Simulation summary

ZrMnIn5 [P4/mmm, no. 123]; r2SCAN; per-atom electron population of the occupied Zr(4d) states 3.2; occupied Zr 4d band center relative to the Fermi level -2.11 eV; per-atom electron population of the occupied Mn(3d) states 5.8; occupied Mn 3d band center relative to the Fermi level -2.59 eV; per-atom electron population of the occupied In(5s) states 1.1; occupied In 5s band center relative to the Fermi level -5.91 eV